Computed values

Within HSE, B_{Si}-Hf_{Si} in alpha-quartz silicon dioxide (P3_221, #154) (charge 0, spin 1/2, about C1 symmetry, nucleus: B with 4 O at 1.40 to 1.49 Å, part of the defect, 1.48 Å from the atom with the most spin) (remark: in a test radical the isotropic part was over 25% off the all-electron value) is found to have a smallest-magnitude ¹¹B A-tensor principal component of -17.2 MHz, a middle ¹¹B hyperfine tensor eigenvalue (ordered by magnitude) of -19.5 MHz, a ¹¹B hyperfine tensor eigenvalue of largest magnitude of -26.7 MHz and a core polarisation term of the ¹¹B isotropic HFCC of 1.47 MHz. an MFM capacitor at V = 0 (film: Pca21 Hf0.5Zr0.5O2 (001), both electrodes: IrO2 (100) with O termination) (10 cation planes thick, ordered alloy, rutile IrO2 strained to fit the film, abrupt single-domain model, polarization counted from cubic fluorite) was studied in r2SCAN+rVV10 (remark: not checked against measurements; the film became distorted at an interface), where its ratio of the out-of-plane polarization in the middle of the film to that of the bulk equals 68 %. B_{C}-F_{i} in 4H-silicon carbide (4H polytype, charge state +4, point group Cs) was studied in HSE06 at r2SCAN's lattice, where its average B–C bond length (3 bonds of the defect B, 96-site supercell, single k-point) equals 1.749 Å and its smallest bond length r(F–Si) at the defect centre (96-site cell, one-point Brillouin-zone sampling) equals 1.733 Å. thermal ALD of Mo on Mo(111) from MoOCl4, then HCOOH (doses: 10 Pa for 2 s then 100 Pa for 10 s, with 5 s purges) was studied in a mean-field microkinetic model on optB88-vdW//rev-vdW-DF2 (worse than guessing on published processes) (remark: this model missed its lab check; a real surface may go on oxidising; saturation is unsure, as dense layers rebuild the surface; no growth of Mo, with solid MoCl2 favoured; that may be false, as this functional puts deposition too far uphill), where its net Mo deposition per ALD cycle at 100 °C equals 0.00 atoms/nm² and its net Mo deposition per ALD cycle at 200 °C equals 0.00 atoms/nm². the reaction Ni(tmeda)Cl2(g) + 10/3 SiH2I2(g) → NiSi(s) + tmeda(g) + 5/3 SiI4(g) + 2/3 SiHCl3(g) + 3 H2(g) (tmeda: tetramethylethylenediamine) was studied in optB88-vdW//rev-vdW-DF2 (remark: this method missed its lab check, putting depositions too far uphill), where its reaction energy without zero-point or thermal corrections equals -1.87 eV, its Gibbs free energy of reaction at 200 °C and 1 bar partial pressure of each gas equals -3.01 eV, its Gibbs free energy of reaction at 300 °C and 1 bar partial pressure of each gas equals -3.21 eV and its Gibbs free energy of reaction at 400 °C and 1 bar partial pressure of each gas equals -3.41 eV. A Zn atom (bonded to 4 O; 2.61 Å from the defect) at interstitial H (charge +1; as a hydroxyl; nearest metals Zn at 2.5 Å, Ga at 2.5 Å, Zn at 2.6 Å, Zn at 2.9 Å and Zn at 3.1 Å) in Ga-Zn-O in the amorphous phase (Ga:Zn at. ratio 1:2) was studied in r²SCAN (remark: not checked against measurements; a learned potential made the glass; without the cell's charged background, about 0.2 eV higher per unit of positive charge; with the core hole its sign may differ), where its initial-state ΔBE(Zn 1s) vs. the Zn mean in the defect-free film equals -0.27 eV and its initial-state contribution to the Zn 1s binding energy shift, referenced to the same atom with no defect present equals 0.56 eV. Within r²SCAN, an O atom (bonded to 1 In and 2 Ga at 1.88 to 2.08 Å) in amorphous In-Ga oxide (In:Ga = 1:2) (defect-free, quenched sample 3) (remark: such values missed their lab check; a learned potential made the glass) is found to have a ¹⁷O quadrupolar coupling constant C_Q of 4.70 MHz and an electric field gradient asymmetry parameter of 0.43. wurtzite-type AlN with calcium substituted on 8.33% and zirconium on 8.33% of the cation sites ((0001) film, -1% biaxial strain, one Al40Ca4Zr4N48 SQS, lowest-barrier unconstrained switching path found, 48 f.u.) was studied in r2SCAN+rVV10, where its average volume per cation in the transition-state structure equals 22.44 Å3, its saddle-point c/a ratio equals 1.620 and its theoretical bandgap (at the transition state) equals 2.82 eV. La on Hf's site next to Zr on Hf's site in HfO2 (Pca21) (charge 0, spin 1/2, about C1 symmetry, nucleus: Hf with 7 O at 2.02 to 2.25 Å, 2.1 Å from the atom with the most spin) was studied in r2SCAN on HSE06 geometries (remark: a lower, rearranged state exists; the electron may be partly the host's own), where its net unpaired spin inside the atomic Voronoi polyhedron equals -0.011 electrons. Within ωB97M-V//r2SCAN+rVV10, the reaction La(HCOO)* + 2 Cl* → La vacancy + LaCl2(HCOO)(g) at a top La atom (originally bonded to 8 Cl) on LaCl3(10-10) surface (A = 1.96 nm² per surface cell) (remark: not checked against measurements) is found to have an energy required for desorption of the etch product of 5.49 eV. Within HSE06 on r2SCAN geometries, an In atom (bonded to 5 O at 2.05 to 2.33 Å) in non-crystalline In–Ga–Zn oxide with [In]:[Ga]:[Zn] = 3:2:1 (quenched, defect-free, sample ID 5) (remark: such values missed their lab check, which had only other elements; a learned potential made the glass) is found to have a ¹¹⁵In C_Q of -335 MHz. Within HSE, O on N's site next to Zr on Al's site in wurtzite AlN (P63mc) (charge +1, spin 1/2, about Cs symmetry, nucleus: Al with 4 N at 1.86 to 1.93 Å, 2.95 Å from the atom with the most spin, mean of 2 alike) (remark: the isotropic part lacks core polarization) is found to have a smallest-magnitude principal value of the ²⁷Al hyperfine tensor of 5.22 MHz, a ²⁷Al principal hyperfine constant Aii (middle in magnitude) of 6.12 MHz and an aluminum-27 A-tensor principal value with the largest magnitude of 7.02 MHz. Within HSE06 ΔSCF, a Si atom (bonded to 3 O at 1.54 to 1.55 Å; 2.6 Å from the defect's centre; 3.4 Å into the amorphous SiO2 from the interface) at an O vacancy (charge +2; 3.4 Å into the amorphous SiO2 from the interface) in a stack of monoclinic-phase (001) HfO2 on top of a-SiO2 (remark: atoms' shifts narrowly missed their lab check; one small model of the interface; atoms move off their sites; the frozen core made Si's shifts 12% too large in test molecules) is found to have a Si 2p CLS vs. the same atom with the defect absent of 2.62 eV. Ti(CH3)Cl* → TiCl* + CH3* on Al-terminated Al3Ti(110) with 5.7 Al(CH3) nm⁻² preadsorbed (lateral cell area: 1.4 nm²) was studied in RPBE//rev-vdW-DF2 (remark: the layer has a lower arrangement that the search missed; the saddle has no imaginary mode on a rigid slab; the search may have missed a lower arrangement of the layer), where its transition-state energy relative to the adsorbed reactant equals 0.70 eV and its ΔEa,app (covered − clean), with gas-phase reference states equals 0.65 eV. the reaction Al(CH3CH(CH2)CH3)2Cl* → Al(CH3CH(CH2)CH3)Cl* + CH3CH(CH2)CH3* on Al/Cu-terminated θ-CuAl2(101) was studied in harmonic transition-state theory on optB88-vdW//rev-vdW-DF2 (remark: the same calculation in rev-vdW-DF2 missed its lab check on barriers), where its log10 of the forward rate coefficient in s⁻¹ at 200 °C equals 8.0, its log10 of the forward rate coefficient in s⁻¹ at 300 °C equals 8.8, its log10 of the forward rate coefficient in s⁻¹ at 400 °C equals 9.3, its log10(k_rev/s⁻¹) at 300 °C, per site at unit coverages equals 8.3 and its log10 of the reactive sticking coefficient at 300 °C equals 0.0. Within r2SCAN ΔSCF, an In atom (with a share of the trapped electrons; neighbours O at 2.13, 2.18, 2.21 and 2.23 Å; nearest metal In at 2.81 Å; 3.61 Å from the defect) at an O vacancy holding one H (charge -1; as H on metal; the missing O was bonded to 4 In; nearest metals In at 2.0 Å, In at 2.3 Å, In at 2.3 Å, In at 2.3 Å and In at 3.6 Å) in In-Ga-O in the amorphous phase (In:Ga at. ratio 3:1) (remark: not checked against measurements; a learned potential made the glass; it may ionize in a larger cell; metals trap two of the electrons, and in HSE06 such forms are almost never as stable as charge +1; without the cell's charged background, about 0.2 eV higher per unit of positive charge) is found to have a ΔBE(In 3d) relative to the In mean in the defect-free film of -0.59 eV. Within DD-RSH-CAM, Au on Cd's site in zinc-blende CdS (F-43m) (remark: a further charge may be stable; this method missed its lab check) is found to have a most positive stable charge of 2 e and a lowest stable charge state q of -1 e. A free-standing 0.62 nm diameter [0001] nanowire of Pt2Al3 (P-3m1) (10 atoms per repeat, as Al6Pt4) was studied in r²SCAN, where its average bond length change upon relaxation from the ideal cut equals -1.3 % and its greatest width of the nanowire between atomic centres equals 4.8 Å. The Cr_{i} defect in germanium (Ge) (at the measured lattice, charge +1, spin 5/2, about Td symmetry, nucleus: Ge with 4 Ge at 2.43 to 2.51 Å and 1 Cr at 2.58 Å, 2.58 Å from the atom with the most spin, mean of 4 alike) was studied in PBEsol on HSE06 geometries (remark: the isotropic part lacks core polarization), where its ⁷³Ge isotropic HF parameter a equals 2.34 MHz and its b(⁷³Ge) (hyperfine tensor with A∥ = a + 2b) equals 0.37 MHz. A Ga atom (bonded to 4 O; 3.36 Å from the defect) at an O vacancy (charge +2; the missing O was bonded to 4 Zn; nearest metals Zn at 2.3 Å, Zn at 2.5 Å, Zn at 2.7 Å, Zn at 2.7 Å and Ga at 3.3 Å) in Ga-Zn-O in the amorphous phase (Ga:Zn at. ratio 1:1) was studied in LAK on r2SCAN geometries (remark: such values missed their lab check; a learned potential made the glass), where its C_Q (e²qQ/h) of ⁷¹Ga equals -8.6 MHz. One impact of a neutral 5 eV F atom on bare amorphous InGaZnO4 (incident along the normal, aimed at a point 0.1 Å from the highest In atom, on a line that passes 1.69 Å from O at the top and 0.10 Å from In 1.2 Å below the top, slab at 0 K, at the moment of the greatest force on the projectile) was studied in PBEsol on r2SCAN geometries (remark: not checked against measurements; one trajectory, not a mean; a learned potential made the glass), where its potential energy U, with U = 0 for the slab at rest and the projectile infinitely far away equals 3.11 eV. an O vacancy near the interface of amorphous HfO2 on monolayer WS2 (5.1 Å into the amorphous HfO2 from interface 2, at a site bonded to 3 Hf) was studied in r2SCAN+rVV10 (remark: one site in one model; one charge is only metastable; the same calculation in HSE06 missed its lab check), where its CTL (+1/0) referenced to the VBM of single-layer WS2 equals 2.08 eV. Within r2SCAN+rVV10//rev-vdW-DF2, SiH2Cl2* → SiH2Cl* + Cl* on NbSi2(10-12), Si-terminated, 3.9 N(CH3)2 nm⁻² precoverage (lateral cell area: 1.53 nm²) (remark: the same calculation in rev-vdW-DF2 missed its lab check on clean surfaces' barriers; an adsorbed state may be short-lived; it may split as it lands; the barrier may be far too high, as the path may not begin at the reactant's lowest pose; the layer rearranges into a higher form than its reference, and a lower one may exist; getting through the layer probably has a higher barrier; the saddle is mainly another motion than the bond's breaking; further bonds break past the saddle) is found to have a transition-state energy relative to the adsorbed reactant of 0.40 eV. Within finite-field PBEsol, those unreacted Si-H bonds that were held in place (4 per cell) around the step O-H* + SiMe3(NMe2) → O-SiMe3* + HNMe2 on (OH + H)/Si(100)-(2×1) with one pair on every dimer and all pairs oriented alike along the row (A_cell = 1.2 nm²) (remark: not checked against measurements; the product may have lower forms; each bond is taken as a local mode) is found to have a total IR absorption intensity of these bonds' stretches in the step's product state (E-field along the surface normal) of 54 km/mol.